Computed values

With rev-vdW-DF2, we obtain for the band of the symmetric Mo-O stretch of O bonded to Mo (one mode per cell) at the reacting site after the step O-H* + MoO2Cl2 → O-MoO2Cl* + HCl on Si(100)-(2×1), with one OH and one H on each dimer, and every OH on the same side of the row (1.2 nm² cell) (remark: not checked against measurements; the product may have lower forms) an infrared intensity I⊥ (per cell, field perpendicular to the surface plane) of 5.9 km/mol.

With r2SCAN+rVV10, we obtain for the band of the O-H stretch of hydrogen-bonded OH bonded to Si (one mode per cell) at the reacting site after the step Hf-O-H* + SiH3(NiPr2) → Hf-O-SiH3* + HNiPr2 (earlier: HfCl4 binds at O-H and loses Cl as HCl, then H2O replaces the grafted group's Cl with OH, releasing HCl (three times)) on low-cristobalite SiO2(101) (single-silanol coverage: 4.9 nm⁻²) (computational cell 1.6 nm² in area) (remark: not checked against measurements; the product may have lower forms) an infrared intensity I⊥ (per cell, field perpendicular to the surface plane) of 250 km/mol.